DFT results

With r2SCAN+rVV10//rev-vdW-DF2, we obtain for Ir(acac)(CO)2 adsorbed on Al/Ir-terminated IrAl(110) (acac: acetylacetonate) (remark: the same calculation in rev-vdW-DF2 missed its lab check on binding energies) a harmonic free energy of adsorption at 10 Pa (200 °C) of -1.66 eV, a harmonic free energy of adsorption at 10 Pa (300 °C) of -1.36 eV and a harmonic free energy of adsorption at 10 Pa (400 °C) of -1.06 eV.